Calculations on an unsupported 8-cation-layer (101) slab cleaved from ferroelectric o-ZrO2 (Pca21) (polar c axis, +1.5% in-plane biaxial strain, 1 OH⁻ on the P+ face and 1 H⁺ on the P− face per 38 Å²) with one-shot HSE06 on r²SCAN+rVV10 orbitals and geometries (remark: not checked against measurements; the bare film is only metastable; sensitive to the arrangement of H) yield a ΔIP vs. bare film (bulk VBM reference, mean of both surfaces) of 0.08 eV. With optB88-vdW//rev-vdW-DF2, we obtain for CCHCHCHCHCC adsorbed on θ-CuAl2(101) (Al/Cu-terminated) (remark: the same calculation in rev-vdW-DF2 missed its lab check) a formation energy referenced to gas-phase CH4 and H2 of 9.77 eV. Calculations on an individual tungsten adatom on a two-monolayer pseudomorphic platinum film on Ru(0001) with r²SCAN+rVV10 (remark: this method missed its lab check on metal adatoms; probably depends on the cell's size; the added element's arrangement is assumed; one such structure, met by chance) yield an adsorption energy referenced to the free atom, for the incorporated or reconstructed state of -6.233 eV. Calculations on titanium at the Σ9 (114)[1-10] symmetric tilt grain boundary in fcc iridium (most favorable segregation site, 1 solute per 1.25 nm²) with r2SCAN meta-GGA yield a shortest Ti-Ir distance from the solute of 2.66 Å, a Bader partial charge of the Ti impurity atom of 1.65 e and a site volume of the Ti solute from Voronoi tessellation of 16.0 Å3. With PBE0-D3(BJ)//ωB97X-D3(BJ), we obtain for the gas-phase dissociative electron attachment e⁻ + GeMe3(dmp) → GeMe3 + dmp⁻ (dmp: 3-dimethylaminopropyl) (remark: not checked against measurements) a thermochemical threshold Eth(0 K) of 3.31 eV. Calculations on the vacancy–H complex (V_{Sc}–H_{i}) in cubic scandia (charge -2, C1 symmetry, local vibrational mode: the 3rd highest of 3, a bend or wag of H across its bond to O) with r2SCAN meta-GGA yield a KE(defect H)/KE(mode) of 0.66, a fractional contribution to the kinetic energy of the mode from one oxygen atom located 0.98 Å from the defect hydrogen of 0.08, a fractional contribution to the mode kinetic energy from an O atom in the neighbourhood of the defect of 0.03 and a tilt of the defect H atom's oscillation direction away from ⟨100⟩ of 22 degrees. With r²SCAN+rVV10, we obtain for the etch step SOCl2(g) → Cl (on 2 La) + SOCl (on 1 La and 1 O), with the surface's La-O formed (SOCl2 breaking its S-Cl bond) on bare hexagonal La2O3(0001) (1.20 nm² cell) (remark: charges from the smooth valence density) a total QTAIM charge of the gas-derived atoms with the reaction products adsorbed of -0.27 e. Calculations on polar o-Hf0.5Zr0.5O2 with 6.25% of the cations replaced by Ca and 3.12% of the O sites left vacant as compensation (on a (111) polar-phase template at 0% epitaxial strain, in its own energetically favored orientation, one Hf15Zr15Ca2O62 quasirandom configuration) with r²SCAN+rVV10 yield an average Bader charge per Ca atom of 1.58 e, an average Bader charge per Hf atom of 2.72 e, an average Bader charge per Zr atom of 2.68 e and an average Bader charge per O atom of -1.36 e. Calculations on the Au–Sn complex (Au_{Si}–Sn_{Si}) in silicon-I (total magnetic moment 1 μB for q = 0 and 0 μB for q = -1) with r2SCAN meta-GGA yield a generalized coordinate change ΔQ, charge states 0/-1 of 2.32 amu^½ Å and a largest atomic displacement between the 0 and -1 charge states of 0.12 Å. Calculations on the reaction Mo(CH2CHCH2)Cp(CO)2(g) + 7 O2(g) → Mo(s) + 6 CO2(g) + 4 CO(g) + 5 H2(g) with ωB97M-V with measured sublimation enthalpies (remark: this method missed its lab check) yield a ΔH_rxn(298 K) of -27.21 eV. Calculations on a near-interface Si dangling bond (three N neighbours) with an extra S, SiO2 on Si3N4 (a-Si3N4 side of interface 1, d = 6.8 Å) with TASK (remark: one site in one model; one charge is only metastable; the glass itself may hold the carrier; a lower structure may be missing; the passivant also bonds to other atoms; its rebonding leaves an atom further out short of a bond; the same calculation in HSE06 missed its lab check) yield an ε(+2/+1) − E_VBM, a-Si3N4 of -0.76 eV. Calculations on the band of the rock of CH3 bonded to O (6 modes per cell) at the reacting site after the step Hf-O-H* + Ti(OMe)4 → Hf-O-Ti(OMe)3* + MeOH (earlier: HfCl4 binds at O-H and loses Cl as HCl, then H2O replaces the grafted group's Cl with OH, releasing HCl (three times)) on α-cristobalite SiO2(101) with 4.9 single silanols per nm² (1.6 nm² cell) with r²SCAN+rVV10 (remark: such values missed their lab check in r2SCAN+rVV10; the product may have lower forms) yield an intensity-weighted harmonic frequency ΣI_iω_i/ΣI_i of 1167 cm⁻¹ and a harmonic freq. (deuterated, H → D) of 903 cm⁻¹.